InIrS (Pmn2_1) was studied in r²SCAN, where its minimum iridium–sulfur bond distance d_min equals 2.32 Å and its minimum indium–iridium bond distance d_min equals 2.56 Å.